Computed values

Zn2NaBO4 [I-42m, No. 121] by DFT (r2SCAN) => Vzz(O) -7.07 ×10²¹ V/m², O quadrupolar asymmetry parameter ηQ 0.53, size of the O NMR quadrupolar coupling CQ 4.38 MHz, highest O NQR frequency 1.25 MHz
Al2Ca8Ge [Immm, No. 71] by DFT (r2SCAN) => DOS(EF) 0.33 per eV per atom